formula, space group, functional, remark, alloy formation enthalpy from the R-3m parent compounds CdAt2 and SnAt2 [meV per atom]
CdSnAt4, P21/m, optB86b-vdW, doubtful: it includes the strain energy of another functional's geometry, 8.241